Ba2CaAs2 in Cmc21; MACE-MPA-0 (machine-learned potential); volume per atom 36.7 Å³ per atom
FeNiBAs in Pm, under an applied pressure of 6 GPa; PET-OMat-S (machine-learned potential); volume per atom 10.9 Å³ per atom
Ba₃HfTi₂O₉ in P4mm, ε_biax = -1.2% in the (001) plane; SevenNet-l3i5+D3(BJ) (machine-learned potential); volume per atom 13.4 Å³ per atom
Sr2ZrPbO6 in P4/mmm; PBEsol; volume per atom 14.6 Å³ per atom
rock-salt BaO in Fm-3m; r2SCAN; volume per atom 21.6 Å³ per atom
HgCdSb in F4̄3m; PBEsol; volume per atom 26.5 Å³ per atom
bulk Janus 3R-MoSSe; r2SCAN+D3(BJ); volume per atom 19.0 Å³ per atom
ordered Mg₀.₅Cd₀.₂₅Zn₀.₂₅Se in Pm, +2% [100] uniaxial strain; revPBE; volume per atom 27.8 Å³ per atom